Computed values

When TiBaP2S8 in P-3 is calculated with DFT-PBEsol, the E_form is -0.9 eV/atom.

We ran BEEF-vdW on Al2ZnGeO6 in P-3m1 and found that its calculated bandgap is 0.0 eV.

We ran DFT (LDA) on PdCo4Sc5 in P4/mmm (remark: doubtful: it includes the strain energy of another functional's geometry) and found that its E_form is -0.5 eV/atom.

When barium disulfide in I4/mmm is calculated with r2SCAN+D3(BJ), the calculated direct band gap is 1.563 eV.

We ran MACE-MPA-0 (machine-learned potential) on LaAuOS in Cmme and found that its E_form is -2.1 eV/atom.

We ran DFT (LDA) on Sn2Ge2RuP4 in P1 (remark: doubtful: it includes the strain energy of another functional's geometry) and found that its excess enthalpy over a mechanical mixture of P1 Ge4RuP4 and P1 Sn4RuP4 is 32.23 meV per atom.

We ran DFT-PBEsol on BiIn2NaI6 in R3 and found that its mean atomic volume is 42 Å³ per atom.

We ran PET-OMat-S (machine-learned potential) on Sn2CdHgSb4 in I-4 and found that its lowest zone-center optical phonon frequency (negative if imaginary) is 17.53 cm⁻¹.